{"compound": "amorphous In-Ga-Zn-O (In:Ga:Zn = 2:1:3)", "system": "In atom (with a share of the trapped electrons; neighbours O at 2.13, 2.29, 2.34, 2.56 and 2.57 Å; nearest metal Zn at 2.61 Å; 2.85 Å from the defect) at interstitial H (charge -1; as a hydroxyl; nearest metals Zn at 2.5 Å, Zn at 2.6 Å, Zn at 2.6 Å, Ga at 2.7 Å and In at 2.7 Å)", "method": "DFT-r2SCAN", "remark": "not checked against measurements; a learned potential made the glass; it may ionize in a larger cell; metals trap two of the electrons, and in HSE06 such forms are almost never as stable as charge +1; without the cell's charged background, about 0.2 eV higher per unit of positive charge; with the core hole its sign may differ", "initial-state In 1s core-level binding energy shift relative to the In average in the defect-free film [eV]": 0.17, "initial-state In 1s core-level shift (CLS) from the same atom's binding energy in the pristine structure [eV]": 0.09}
{"compound": "reaction [Co(NO3)(H2O)5]²⁺ + NO3⁻ ⇌ [Co(NO3)2(H2O)4]⁺ + H2O in aqueous solution", "system": "ligand, in any protonation state: nitrate", "method": "ωB97M-V/SMD//B3LYP-D4 with no outer waters", "remark": "this method missed its lab check; the method's mean absolute error on like measurements is 9.3 log units", "common logarithm of the equilibrium binding constant at 25 °C": 3.5, "standard Gibbs free energy of reaction at 25 °C [kJ/mol]": -19.9}
{"compound": "gas-phase protolysis Ni(CH2CHCH2)Cp + (CH3)3CNH2 → Ni((CH3)3CNH)Cp + CH3CHCH2", "method": "transition-state theory with Eckart tunneling on ωB97M-V//ωB97X-D3(BJ)", "remark": "this method missed its lab check on rates; needs a change of spin, so may be far slower", "decadic logarithm of the limiting high-pressure reaction probability per collision for the S = 1 pathway at 100 °C": -17.3, "decadic logarithm of the limiting high-pressure reaction probability per collision for the S = 1 pathway at 200 °C": -14.9, "decadic logarithm of the limiting high-pressure reaction probability per collision for the S = 1 pathway at 300 °C": -13.3, "decadic logarithm of the limiting high-pressure reaction probability per collision for the S = 1 pathway at 400 °C": -12.1}
{"compound": "V_O near the a-Y2O3/a-SiO2 interface", "system": "1.7 Å deep in the a-Y2O3 layer measured from interface 1, bonded to 4 Y", "method": "DFT-r2SCAN", "remark": "one site in one model; a metastable level in HSE06; the glass itself may hold the carrier; not converged with the cell's size; a lower structure may be missing; the same calculation in HSE06 missed its lab check", "defect level (+2/+1) above EV of a-Y2O3 [eV]": 3.56}
{"compound": "ZrHfO4", "space_group": "No. 7", "system": "Ga(Hf)–Al(Zr) pair, polar orthorhombic phase, Hf and Zr in alternate (001) planes, charge -1, spin 1/2, about C1 symmetry, nucleus: O with 1 Al at 1.95 Å and 1 Zr at 2.42 Å, with the most spin", "method": "r2SCAN on HSE06 geometries", "remark": "this charge is never the stable one", "¹⁷O nuclear quadrupole coupling e²Qq/h [MHz]": -13.0, "Voronoi atomic spin population ρ [electrons]": 0.814}
{"compound": "atomic Cl on Ni–Si-terminated NiSi(111) in the presence of 8.6 adsorbed CO per nm²", "system": "1.16 nm² surface supercell", "method": "rev-vdW-DF2", "remark": "this method missed its lab check on clean surfaces; the surface itself rearranges; the layer rearranges into a higher form than its reference, and a lower one may exist", "adsorbate binding energy (negative = attractive) [eV]": -3.43, "adsorption energy relative to that on the clean surface (positive = destabilized) [eV]": 0.41}
{"compound": "β-ZrF4(100) with one extra ZrF4 unit", "system": "reaction Zr* + 4 F* + 4 SiI4(g) → ZrI4(g) + 4 SiFI3(g) at the added Zr atom (originally bonded to 6 F), surface unit cell of 1.54 nm²", "method": "RPBE//r2SCAN+rVV10", "remark": "r2SCAN+rVV10 missed its lab check on which materials etch", "overall reaction energy per atom removed [eV]": -0.74}
{"compound": "ZrC", "space_group": "Fm-3m", "system": "in tension along [100], other stresses relaxed", "method": "DFT-r2SCAN", "remark": "past the first instability in r2SCAN", "transverse strain ε_[010] under an applied tensile strain of 10% [%]": -1.5, "transverse strain ε_[010] under an applied tensile strain of 12.5% [%]": -1.8, "transverse strain ε_[010] under an applied tensile strain of 15% [%]": -2.0, "transverse strain ε_[010] under an applied tensile strain of 17.5% [%]": -2.3, "transverse strain ε_[010] under an applied tensile strain of 20% [%]": -2.4, "transverse strain ε_[010] under an applied tensile strain of 22.5% [%]": -2.6}
{"compound": "gaseous W(CO)4(thf)", "system": "name: tetracarbonyl(tetrahydrofuran)tungsten", "method": "binary-encounter-Bethe (BEB) theory on Hartree-Fock orbitals with an ωB97M-V threshold", "remark": "not checked against measurements", "ionization rate constant Kiz for Maxwellian electrons at Te = 2 eV [m³/s]": 1.6e-15, "ionization rate constant Kiz for Maxwellian electrons at Te = 3 eV [m³/s]": 8.3e-15, "ionization rate constant Kiz for Maxwellian electrons at Te = 5 eV [m³/s]": 3.9e-14, "ionization rate constant Kiz for Maxwellian electrons at Te = 10 eV [m³/s]": 1.8e-13}
{"compound": "hexagonal La2O3", "space_group": "P-3m1", "system": "Hf on La's site next to Sr on La's site, in its lowest form at each charge", "method": "DFT-HSE06", "remark": "depends on the cell's size; not checked against measurements", "ΔV_rel (q = -2, EF = EV) [Å³]": 8.1, "relaxation volume ΔV_rel of the -2 charge state, Fermi energy at the conduction band edge [Å³]": 6.4}
{"compound": "gas-phase dissociation La(NEtMe)2(OH) → La(NEtMe)2 + OH", "method": "B2GP-PLYP-D3(BJ)//ωB97X-D3(BJ)", "remark": "not checked against measurements", "ΔE_diss(0 K) [eV]": 5.23}
{"compound": "alpha-GaN", "system": "Be(i)–Al(Ga) pair, charge +2, Cs symmetry, local vibrational mode: the 4th highest of 10 found about its light atoms, mostly of atoms other than the defect's Be and Al", "method": "DFT-r2SCAN", "remark": "further local modes may be missing; may lie within the host's longitudinal optical band", "mode kinetic energy fraction on N at 1.85 Å from the defect's Al": 0.35, "mode kinetic energy fraction on N at 1.83 Å from the defect's Al": 0.08, "mode kinetic energy fraction on the defect Al": 0.08, "kinetic energy distribution (KED) fraction for one nitrogen atom in the vicinity of the defect": 0.07, "mode kinetic energy fraction on N at 1.68 Å from the defect's Be": 0.02, "mode kinetic energy fraction on the defect Be": 0.02}
{"compound": "amorphous In-Ga-Zn-O (In:Ga:Zn = 1:4:1)", "system": "O atom (bonded to 2 Ga and 1 Zn; 3.48 Å from the defect) at interstitial H (charge +1; as a hydroxyl; nearest metals Ga at 2.3 Å, Ga at 2.6 Å, In at 2.7 Å, Zn at 3.0 Å and Ga at 3.2 Å)", "method": "LAK on r2SCAN geometries", "remark": "such values missed their lab check; a learned potential made the glass", "electric quadrupole coupling constant C_Q of the O-17 nucleus [MHz]": 4.54}
{"compound": "4H-SiC", "system": "Al(Si)–Al(Si) pair, ground-state structure at each charge state q", "method": "DFT-HSE06", "remark": "the pair may not be bound; its two charges lie on unlike sites or axes; not checked against measurements", "ε(-1/-2) − E_VBM at ΔV/V = -1.5% (hydrostatic) [eV]": 0.893, "ε(-1/-2) − E_VBM at ΔV/V = +1.5% (hydrostatic) [eV]": 0.874, "thermodynamic transition level ε(-1/-2) relative to the valence band maximum under -2% biaxial strain in the (001) plane [eV]": 0.940, "thermodynamic transition level ε(-1/-2) relative to the valence band maximum under +2% biaxial strain in the (001) plane [eV]": 0.677, "CTL (-1/-2) from the valence band edge at -1% strain, [100] uniaxial loading, most favourable orientation [eV]": 0.911, "CTL (-1/-2) from the valence band edge at +1% strain, [100] uniaxial loading, most favourable orientation [eV]": 0.858}
{"compound": "monolayer PtSSe on monolayer PtS2, Se-Pt-S from the bottom, in the stacking halfway between AbC AcB and AbC BaC", "system": "stacking listed bottom to top, anions in uppercase, layers strained to a common in-plane lattice constant", "method": "rev-vdW-DF2", "remark": "not checked against measurements; sensitive to the choice of valence shells", "total energy relative to the AbC AcB stacking [meV per unit cell]": 32.11, "vertical distance between the nearest atomic planes of adjacent layers [Å]": 3.012}
{"compound": "freestanding graphene", "system": "one impact of a neutral 50 eV Ar atom, incident axis tilted 55° from the surface normal, two top-layer C atoms 1.92 and 1.27 Å off axis, slab T = 0 K, depth from the top host atom (+ below, − above)", "method": "r2SCAN molecular dynamics", "remark": "one trajectory, not a mean", "ΔE_pot at 0.8 fs [eV]": -0.03, "ΔE_pot at 5 fs [eV]": 0.03, "ΔE_pot at 9.2 fs [eV]": 0.27, "ΔE_pot at 13.4 fs [eV]": 1.13, "ΔE_pot at 17.6 fs [eV]": 3.55, "ΔE_pot at 21.9 fs [eV]": 7.26}